Q: What does MACE-MPA-0 (machine-learned potential) give for InNiBi (F-43m, No. 216)?
A: The G_Hill is 26.23 GPa, the Young's modulus E in the Hill approximation is 69.55 GPa, the elastic constant C11 is 125.5 GPa, the elastic constant C12 is 36.94 GPa, the elastic constant C44 is 18.21 GPa and the VRH Poisson's ratio is 0.326.

Q: What does hybrid DFT (HSE06) give for Ca3Y3P3TeS2 (Cm)?
A: The G_Hill is 45.12 GPa, the Young's modulus E in the Hill approximation is 109.9 GPa, the formation energy referenced to the R3m phases of CaYPTe and CaYPS is 24.18 meV per atom, the VRH Poisson's ratio is 0.217, the polycrystalline longitudinal sound velocity is 5.756 km s⁻¹ and the speed of sound (shear waves, polycrystal) is 3.459 km s⁻¹.

Task: estimate the PET-MAD-S 1.6+D3(BJ) (machine-learned potential) result for B2TeSeS2 (P-1).
Answer: G_Hill 6.85 GPa, Young's modulus E in the Hill approximation 17.25 GPa, maximum phonon frequency at Γ (simulation cell) 929.5 cm-1 and VRH Poisson's ratio 0.259

Q: What does SevenNet-0 (machine-learned potential) give for ordered Cu2SnTe2.5S0.5 (P1, No. 1)?
A: The G_Hill is 9.15 GPa, the Young's modulus E in the Hill approximation is 25.72 GPa, the maximum phonon frequency at Γ (simulation cell) is 276.3 cm-1, the formation energy referenced to the Cc phases of Cu2SnS3 and Cu2SnTe3 is 9.422 meV per atom, the VRH Poisson's ratio is 0.405 and the polycrystalline longitudinal sound velocity is 3.149 km s⁻¹.

Task: estimate the SevenNet-0 (machine-learned potential) result for Y3Sc2AlN6 (Cm).
Answer: G_Hill 87.33 GPa, Young's modulus E in the Hill approximation 221.9 GPa and VRH Poisson's ratio 0.271

Task: estimate the r²SCAN+D3(BJ) result for SiS2 (silicon disulfide) (P42/nmc, No. 137).
Answer: G_Hill 23.03 GPa, Young's modulus E in the Hill approximation 57.36 GPa, elastic constant C11 192.6 GPa, elastic constant C12 -9.04 GPa, elastic constant C13 10.06 GPa and elastic constant C33 30.46 GPa

Task: estimate the PET-OMat-S (machine-learned potential) result for Nb2Mo6C3N5 (P3m1, No. 156).
Answer: G_Hill 194.6 GPa, Young's modulus E in the Hill approximation 486.6 GPa, elastic constant C11 550.4 GPa, elastic constant C12 199.6 GPa, elastic constant C13 187.4 GPa and elastic constant C33 683.2 GPa

Q: What does hybrid DFT (HSE06) give for Al5GaP5As (P1, No. 1)?
A: The G_Hill is 50.69 GPa, the Young's modulus E in the Hill approximation is 127.5 GPa, the formation energy referenced to the C2 phases of Ga6P5As and Al6P5As is 2.919 meV per atom, the VRH Poisson's ratio is 0.258, the empirically estimated Vickers hardness is 7.654 GPa and the polycrystalline longitudinal sound velocity is 7.343 km s⁻¹.

Q: What does DFT (LDA) give for CsSrTeF (P4/nmm, No. 129)?
A: The G_Hill is 15.70 GPa, the Young's modulus E in the Hill approximation is 40.99 GPa, the elastic constant C11 is 49.20 GPa, the elastic constant C12 is 28.59 GPa, the elastic constant C13 is 22.95 GPa and the elastic constant C33 is 71.05 GPa.

Task: estimate the DFT (r2SCAN) result for K2HfHF5 (Amm2, No. 38).
Answer: G_Hill 29.77 GPa, Young's modulus E in the Hill approximation 76.67 GPa, VRH Poisson's ratio 0.288, polycrystalline longitudinal sound velocity 4.503 km s⁻¹ and θD from elastic constants 345.3 K

Task: estimate the MACE-MPA-0 (machine-learned potential) result for V8Al (I4/mmm).
Answer: G_Hill 44.78 GPa, Young's modulus E in the Hill approximation 122.6 GPa, elastic constant C11 220.8 GPa, elastic constant C12 115.9 GPa, elastic constant C13 120.0 GPa and elastic constant C33 252.1 GPa

Q: What does MACE-MPA-0 (machine-learned potential) give for La2AsTe (P4/mmm)?
A: The G_Hill is 33.07 GPa, the Young's modulus E in the Hill approximation is 83.76 GPa, the elastic constant C11 is 102.0 GPa, the elastic constant C12 is 59.23 GPa, the elastic constant C13 is 16.82 GPa and the elastic constant C33 is 147.8 GPa.